Q: What does AM05 give for La4SeSO12 (space group C2) (remark: doubtful: it includes the strain energy of another functional's geometry)?
A: The energy of mixing from La2SO6 and La2SeO6 in the C2/c structure is 2.797 meV/atom.